Computed values

Calculations on the hexagonal Ti2PtAl3(10-10) surface (P63/mmc) (8.9 Å thick) with DFT (PBEsol) yield a magnetic moment per atom of 0.14 μB/atom.
Calculations on a neutral Cu interstitial in BaNb2O6 (C2/m) (27-atom cell, from the pure elements) with DFT (PBEsol) (remark: doubtful) yield a defect formation enthalpy ΔH_f of 2.45 eV.
Calculations on hexagonal YHfCoAs2 (P63mc) with DFT (PBEsol) (remark: without LO-TO splitting) yield a top zone-centre optical mode of 265 cm-1.
With HISS, we obtain for a substitutional Na impurity at the Ca site (site 2 of 3) in orthorhombic Ca5AuSi2 (Fmmm) (1 out of 20) a density of states within about 0.4 eV of the Fermi energy of 0.408 states/eV per atom.
With DFT (PBEsol), we obtain for orthorhombic YSc3GaN5 (Imm2) a conduction-band effective mass of 0.28 mₑ.
Calculations on tetragonal Sc2Ti2Sn2O (I4/mmm) with MACE-MPA-0 (machine-learned potential) yield a single-crystal elastic constant C44 of 38.74 GPa, a Voigt-Reuss-Hill Poisson ratio ν_VRH of 0.279, a polycrystalline longitudinal elastic wave velocity v_l of 5.398 km s⁻¹, a S-wave velocity of the polycrystalline material of 2.988 km s⁻¹ and a Debye temperature Θ_D from the average sound velocity of 371.2 K.
With DFT (PBEsol), we obtain for the tetragonal V2Ir3Al(110) surface (P4/mmm) (3.9 Å thick) a γ_surf of 2.99 J/m2.
With PET-OMAD-S (machine-learned potential), we obtain for Pb4S3Se (Pmmn) a formation energy from the elements of -0.54 eV per atom.
Calculations on the (110) surface of Ti4Ag3 (I4/mmm) (8.1 Å film) with r2SCAN meta-GGA yield a density of states within about 0.2 eV of the Fermi energy of 1.260 states/eV per atom.
With DFT-LDA, we obtain for orthorhombic Cs2Li2CdHgSe4 (C222) a reciprocal of the direction-averaged inverse hole effective mass of 0.387 mₑ.
With r2SCAN meta-GGA, we obtain for the tetragonal SrCuGe(110) surface (I41md) (6.1 Å thick) a density of states within about 0.2 eV of the Fermi energy of 0.708 states/eV per atom.
With rVV10, we obtain for a two-dimensional (2D) nanosheet of orthorhombic ScOBr (Pmmn) (thickness of 3 layers) a cleavage energy of 0.28 J/m2.